DFT results

According to r2SCAN, AuPdCa (space group Imma) has a unscreened plasma energy of free electrons of 4.32 eV, a least unscreened plasma energy over polarisations of 3.94 eV, a lowest plasmon of 8.67 eV, a plasmonic quality −ε1/ε2 at 633 nm of 0.67, a sunlight absorbed by an opaque piece of 36 % and a daylight through a 10 nm film of 31 %.
According to r2SCAN, AgCuBa2 (space group Pmc2_1) has a unscreened plasma energy of free electrons of 2.44 eV, a least unscreened plasma energy over polarisations of 2.22 eV, a lowest plasmon of 5.42 eV, a plasmonic quality −ε1/ε2 at 633 nm of 0.61, a sunlight absorbed by an opaque piece of 42 % and a daylight through a 10 nm film of 43 %.
According to r2SCAN, AlPtHf (space group P-62c) has a unscreened plasma energy of free electrons of 2.07 eV, a least unscreened plasma energy over polarisations of 1.33 eV, a lowest plasmon of 18.25 eV, a sunlight absorbed by an opaque piece of 46 %, a daylight through a 10 nm film of 18 % and a width of hyperbolic range of 0.09 eV.
According to r2SCAN, Co2TmB2C (space group I4/mmm) has a unscreened plasma energy of free electrons of 3.22 eV, a least unscreened plasma energy over polarisations of 2.65 eV, a lowest plasmon of 20.01 eV, a sunlight absorbed by an opaque piece of 42 %, a daylight through a 10 nm film of 20 % and a width of hyperbolic range of 0.00 eV.